Computed values

compound; space group; method; result
rhombohedral F8I2Pb5; R3m; hybrid DFT (HSE06); calculated band gap 3.72 eV
Ir6PtB3; R3m; DFT (PBEsol); net spin moment 0.00 μ_B/atom